{"compound": "the reaction SiH3SiHSiH3* → SiH3SiH* + SiH3* on Si-terminated Mo5Si3(110)", "method": "harmonic transition-state theory on optB88-vdW//rev-vdW-DF2", "remark": "the same calculation in rev-vdW-DF2 missed its lab check on barriers", "base-10 logarithm of the forward reaction rate constant in s⁻¹ at 200 °C": 8.4, "base-10 logarithm of the forward reaction rate constant in s⁻¹ at 300 °C": 9.1, "base-10 logarithm of the forward reaction rate constant in s⁻¹ at 400 °C": 9.7, "log10(k_rev/s⁻¹) at 300 °C, per site at unit coverages": 1.9}
{"compound": "polar orthorhombic (Pca21) Hf0.5Zr0.5O2", "system": "clamped to the polar phase's (011) plane at -1% biaxial strain, in its own lowest orientation, one quasi-random Hf16Zr16O64 cell", "method": "r2SCAN+rVV10", "remark": "not checked against measurements", "energy relative to the polar orthorhombic Pca2_1 film [meV per formula unit]": 0.0}
{"compound": "B on Si's site near the interface of SiO2 on Si(001) (model 3)", "system": "3.5 Å into the Si from interface 1", "method": "HISS", "remark": "one site in one model; the same calculation in HSE06 missed its lab check", "thermodynamic transition level ε(0/-1) relative to the Si valence band maximum [eV]": 0.02}
{"compound": "β-Ga2O3", "space_group": "C2/m", "system": "Fe_Ga-Zn_Ga pair, charge -1, spin 5/2, on the Ga site with 4 O at a mean 1.84 Å and the Ga site with 6 O at a mean 2.00 Å, about C1 symmetry", "method": "DD-PBE0 on HSE06 geometries", "total iron spin population [electrons]": 4.30, "total gallium spin population [electrons]": 0.03, "total oxygen spin population [electrons]": 0.66, "total zinc spin population [electrons]": 0.01}
{"compound": "clean GaAs(111)B-(2×2) surface", "system": "reaction Sb(CH3)3(g) → Sb(CH3)2* + CH3* (dissociative adsorption) at two atoms of one trimer (bare As and bare As), 1.66 nm² cell", "method": "transition-state theory on r2SCAN+rVV10", "remark": "this method missed its lab check on barriers; a lower path may exist", "log10 of the gas-surface reaction rate in s⁻¹ per free site at a reactant gas pressure of 1 Torr and 400 °C": -12.3, "log10 of the gas-surface reaction rate in s⁻¹ per free site at a reactant gas pressure of 1 Torr and 550 °C": -9.5, "log10 of the gas-surface reaction rate in s⁻¹ per free site at a reactant gas pressure of 1 Torr and 700 °C": -7.6, "log10 of the rate constant in s⁻¹ from the adsorbed state at 400 °C": -4.3, "log10 of the rate constant in s⁻¹ from the adsorbed state at 550 °C": -0.9, "log10 of the rate constant in s⁻¹ from the adsorbed state at 700 °C": 1.4}
{"compound": "protonolysis reaction Si(CH3)4(g) + CH3SH(g) → Si(CH3)3(SCH3)(g) + CH4(g)", "method": "PW6B95-D3(BJ)//ωB97X-D3(BJ)", "remark": "the same calculation in ωB97M-V missed its lab check on activation energies", "ΔH‡ (298 K, singlet path, vs. separated reactants) [kJ/mol]": 215.9}
{"compound": "MgAl2O4 spinel", "space_group": "Fd-3m", "system": "point defect Pt_i", "method": "r2SCAN with HSE06 band edges", "remark": "a lower state may be missing; the guest may have taken a host atom's site; a further charge may be stable", "upper limit of the stable charge-state range [e]": 4, "lowest thermodynamically stable charge state [e]": -2}
{"compound": "aqueous conversion of [Pb(C2H7NO)2(H2O)]²⁺ (roughly square pyramidal, singlet, ligand bound by 2 alcohol OH and 2 amine N, protonated at coordinated alcohol O ×2) to [Pb(C2H7NO)2]²⁺ (seesaw, singlet, ligand bound by 2 alcohol OH and 2 amine N, protonated at coordinated alcohol O ×2)", "system": "balanced by liquid water; ligand, in any protonation state: ethanolamine", "method": "LC-ωPBE-D3(BJ)/SMD//B3LYP-D4 with no outer waters", "remark": "not checked against measurements", "standard Gibbs free energy change at 25 °C [kJ/mol]": -6.6}